Calculated properties

crystal	case	functional	remark	¹⁷O quadrupolar coupling constant C_Q [MHz]	EFG tensor asymmetry
amorphous InGaZnO4 of low density (4.75 g/cm³)	O atom (bonded to 1 Ga and 3 Zn; 3.38 Å from the defect) at interstitial H (charge -1; as a hydroxyl; nearest metals Ga at 2.3 Å, Zn at 2.4 Å, In at 2.6 Å, Zn at 2.9 Å and In at 3.0 Å)	DFT-r2SCAN	such values missed their lab check; a learned potential made the glass; metals trap two of the electrons, and in HSE06 such forms are almost never as stable as charge +1	-1.51	0.78